Computed values

At the PBEsol level, orthorhombic TiGeSi (space group F222) shows a DOS near E_F (about ±0.2 eV) of 0.361 states/eV per atom.
According to PBE, cubic CaLaAl2O6 (space group Fm-3m) has a DOS near E_F (about ±0.2 eV) of 0.501 states/eV per atom, a polycrystalline shear modulus in the Voigt-Reuss-Hill approximation of 95.57 GPa, a Young's modulus (Voigt–Reuss–Hill average) of 242.6 GPa, a C11 of 285.3 GPa, a C12 of 120.4 GPa and a C44 of 105.5 GPa.
According to PBE, CrSi2-type HfSn2 (-1.2% biaxial strain in the (0001) plane) has a DOS near E_F (about ±0.2 eV) of 0.408 states/eV per atom and an average of the two in-plane principal stresses (tension taken as positive) of -2.660 GPa.
At the PBEsol level, rhombohedral AgVTe2 (space group R-3m) (on the lattice of AgSbTe2) shows a DOS near E_F (about ±0.2 eV) of 1.128 states/eV per atom, a Fermi-surface average of v_F of 1.527 10⁵ m/s, a spin polarisation of the electronic states near the Fermi level of 85.04 %, a largest local magnetic moment (spin contribution) of 2.224 μ_B, a ħω_p (directional average) of 2.106 eV and a basal-plane Drude plasma energy ħω_p of 2.234 eV.
At the PBE level, monoclinic Pt2ZnCoO4 (space group P2/m) shows a DOS near E_F (about ±0.2 eV) of 0.603 states/eV per atom.
According to PBE, hexagonal MgZnSi (space group P-6m2) has a DOS near E_F (about ±0.2 eV) of 0.261 states/eV per atom.
At the PBEsol level, orthorhombic NiPdGeSi (space group Pmn21) shows a DOS near E_F (about ±0.2 eV) of 0.298 states/eV per atom.
At the TPSS level, cubic Gd2RuMnO6 (space group Fm-3m) (remark: doubtful) shows a DOS near E_F (about ±0.2 eV) of 0.360 states/eV per atom and a spin polarisation of the electronic states near the Fermi level of -59.15 %.
At the LAK level, WTcO6 (space group P4/mmm) (on the lattice of ReTcO6) shows a DOS near E_F (about ±0.2 eV) of 0.200 states/eV per atom.
At the PBE level, hexagonal MoPtS4 (space group P-6m2) shows a DOS near E_F (about ±0.2 eV) of 0.540 states/eV per atom.
At the WC level, hexagonal WMoNi6 (space group P-6m2) shows a DOS near E_F (about ±0.2 eV) of 0.907 states/eV per atom.
At the PBE level, RuSi2 (space group Fm-3m) shows a DOS near E_F (about ±0.2 eV) of 0.771 states/eV per atom and a Fermi-surface average of v_F of 5.399 10⁵ m/s.
At the PW91 level, tetragonal BaCaMn2O6 (space group P4/mmm) (+1.5% biaxial strain in the (001) plane) (remark: not the ground state; doubtful) shows a DOS near E_F (about ±0.2 eV) of 0.298 states/eV per atom and a spin polarisation of the electronic states near the Fermi level of 93.07 %.
According to PBE, a 2D sheet of lanthanum diiodide (+1.6% biaxial strain in its plane) has a DOS near E_F (about ±0.2 eV) of 0.416 states/eV per atom.
According to BLYP, monoclinic SrNb2C2 (space group P2/m) (+2% biaxial strain in the (010) plane, other dimensions held) has a DOS near E_F (about ±0.2 eV) of 0.595 states/eV per atom, an E(ε) − E(0) of 13.03 meV per atom and an average of the two in-plane principal stresses (tension taken as positive) of 5.303 GPa.
At the WC level, La2TiVO6 (space group Fm-3m) shows a DOS near E_F (about ±0.2 eV) of 0.403 states/eV per atom, a spin polarisation of the electronic states near the Fermi level of 24.57 % and a largest local magnetic moment (spin contribution) of 1.232 μ_B.